LaPdF6 (space group P-1)
functional: r2SCAN shifted to the HSE06 gap
index of refraction at 22° to the a-axis for a wavelength of 589 nm: 1.70
refractive index n at 37° from [010] (λ = 589 nm): 1.75
refractive index n at 55° from [010] (λ = 589 nm): 1.87

Sb(SO4)(OH)·H2O (space group #14)
functional: r2SCAN+rVV10
NN H–O separation: 0.98 angstrom
NN S–O separation: 1.46 angstrom
NN Sb–O separation: 2.05 angstrom

RaPuBr6 (space group #148)
functional: r2SCAN+rVV10
theoretical minimum direct band gap: 1.08 eV
theoretical E_g (with SOC): 1.03 eV

FrAcSe2 (space group #166)
functional: r2SCAN+rVV10
V_zz(Fr): -25.7 ×10²¹ V/m²
η_Q(Fr): 0.00
V_zz(Ac): 11.5 ×10²¹ V/m²
η_Q(Ac): 0.00
V_zz(Se): 0.35 ×10²¹ V/m²
η_Q(Se): 0.00

K2Co2PtO6 (space group #12)
functional: HSE06 hybrid DFT
theoretical minimum direct band gap: 4.07 eV
theoretical E_g (with SOC): 3.92 eV

Ba6PtRu2O12Cl2 (space group #164)
functional: r2SCAN meta-GGA
dE_g/dP: -8.0 meV/GPa
theoretical band gap volume deformation potential: 0.47 eV
theoretical logarithmic volume derivative of the minimum direct bandgap: 0.44 eV
relative change in magnetic moment per unit volumetric strain, (dM/M)/(dV/V): 0.05
bulk modulus B: 59.4 GPa

CoNi2Ir (space group #119)
functional: r2SCAN meta-GGA
volume: 12 Å3/atom

ordered Hf0.2Zr0.8Fe (space group #123)
functional: r2SCAN meta-GGA
remark: metallic, and in good metals electrons carry most of the heat
ratio of bulk modulus to shear modulus: 2.10
longitudinal acoustic velocity: 4.96 km/s
transverse sound velocity: 2.68 km/s
average sound velocity: 2.99 km/s
Debye temperature θ_D: 353 K
minimum lattice contribution to the thermal conductivity: 0.90 W m⁻¹ K⁻¹

Y2Ni3RuAs4 (space group #115)
functional: r2SCAN meta-GGA
per-atom electron population of the occupied Y(4d) states: 2.2
Y 4d-band center vs. E_F (occupied states): -3.26 eV
per-atom electron population of the occupied Ni(3d) states: 8.8
Ni 3d-band center vs. E_F (occupied states): -2.55 eV
per-atom electron population of the occupied Ru(4d) states: 7.4
Ru 4d-band center vs. E_F (occupied states): -2.62 eV

BaLa5In6 (space group #10)
functional: r2SCAN meta-GGA
remark: metallic, and in good metals electrons carry most of the heat
ratio of bulk modulus to shear modulus: 2.10
longitudinal acoustic velocity: 3.15 km/s
transverse sound velocity: 1.70 km/s
average sound velocity: 1.90 km/s
Debye temperature θ_D: 179 K
minimum lattice contribution to the thermal conductivity: 0.36 W m⁻¹ K⁻¹

Gd3CmZr4O14 (space group R-3m)
functional: r2SCAN meta-GGA
Cm 5f PDOS per atom integrated over occupied states: 7.1
centre of the filled Cm 5f band with respect to the valence band maximum: -1.04 eV
per-atom electron population of the occupied Zr(4d) states: 1.7
barycentre of the filled part of the Zr 4d band referenced to the valence band edge E_v: -3.77 eV
per-atom electron population of the occupied O(2p) states: 4.9
barycentre of the filled part of the O 2p band referenced to the valence band edge E_v: -2.69 eV

Ca2Pt4AgSb3 (space group #115)
functional: r2SCAN meta-GGA
bulk resistivity times mean free path along the axis where the product is largest: 25.5 ×10⁻¹⁶ Ω m²